First-principles data

Calculations on Sr2OS in R-3m, No. 166 with r2SCAN yield a lowest zone-centre optic mode frequency (negative when imaginary) of 102.7 cm-1, a κl,avg (300 K) of 3.276 W/(m·K), a κL perpendicular to c at 300 K of 2.882 W/(m·K), a c-axis κ_lat at 300 K of 4.062 W/(m·K) and an isotopically pure lattice thermal conductivity κ_pure at 300 K, averaged over x, y and z of 3.283 W/(m·K).
With PBEsol, we obtain for SrHg3Ga in I4mm a lowest zone-centre optic mode frequency (negative when imaginary) of 25.00 cm-1.
With MACE-MPA-0+D3(BJ) (machine-learned potential), we obtain for ClF3 in Cmc21, No. 36 (remark: doubtful: it relaxed to a cell whose proportions differ from the given one's by over 8%) a lowest zone-centre optic mode frequency (negative when imaginary) of 51.41 cm-1.
With PBEsol, we obtain for RbIn4I5 in I4/m, No. 87 (+1.5% biaxial strain in the (001) plane) a lowest zone-centre optic mode frequency (negative when imaginary) of 22.20 cm-1.
Calculations on Mg3Zn3S2Te3Se in Cm, No. 8 (-1% uniaxial strain along [010]) with PBEsol yield a lowest zone-centre optic mode frequency (negative when imaginary) of 32.69 cm-1, a relative permittivity εr (electronic contribution, averaged over directions) of 6.413 and an isotropically averaged refractive index n(λ → ∞) of 2.533.
Calculations on IrIn2 in P-62m with PET-MAD-S 1.6 (machine-learned potential) yield a lowest zone-centre optic mode frequency (negative when imaginary) of 69.47 cm-1.
Calculations on Nb3Au in Pm-3n, No. 223 (+3% biaxial strain in the (111) plane) with HISS yield a lowest zone-centre optic mode frequency (negative when imaginary) of 64.27 cm-1.
Calculations on Ba4Mg2BiAsSb2 in Pm, No. 6 with PET-MAD-S 1.6 (machine-learned potential) yield a lowest zone-centre optic mode frequency (negative when imaginary) of 43.11 cm-1.
With SevenNet-0 (machine-learned potential), we obtain for Y2Ru2Ga in Immm a lowest zone-centre optic mode frequency (negative when imaginary) of 80.79 cm-1.
With PBEsol, we obtain for LuGa4N5 in I4/m a lowest zone-centre optic mode frequency (negative when imaginary) of -207.9 cm-1, a relative permittivity εr (electronic contribution, averaged over directions) of 9.062 and an isotropically averaged refractive index n(λ → ∞) of 3.010.
Calculations on MgCd5Te6 in P3m1, No. 156 with PBEsol yield a lowest zone-centre optic mode frequency (negative when imaginary) of 17.92 cm-1, a κl,avg (300 K) of 3.918 W/(m·K), a κL perpendicular to c at 300 K of 4.223 W/(m·K) and an isotopically pure lattice thermal conductivity κ_pure at 300 K, averaged over x, y and z of 3.974 W/(m·K).
With HSE06, we obtain for Rh2ZnIn in P4/mmm (-2% biaxial strain in the (110) plane) a lowest zone-centre optic mode frequency (negative when imaginary) of 130.6 cm-1.
With SevenNet-l3i5 (machine-learned potential), we obtain for VW3CN3 in P3m1 a lowest zone-centre optic mode frequency (negative when imaginary) of -26.12 cm-1.
With r2SCAN, we obtain for NaCaAt3 in P63/mmc (at 1 GPa) a lowest zone-centre optic mode frequency (negative when imaginary) of -76.04 cm-1, a relative permittivity εr (electronic contribution, averaged over directions) of 3.818 and an isotropically averaged refractive index n(λ → ∞) of 1.954.
Calculations on RbLuTe2 in R-3m with PET-OMAD-S+D3(BJ) (machine-learned potential) yield a lowest zone-centre optic mode frequency (negative when imaginary) of 72.10 cm-1.
Calculations on Ti2W3 in R-3m with LDA yield a lowest zone-centre optic mode frequency (negative when imaginary) of 151.7 cm-1.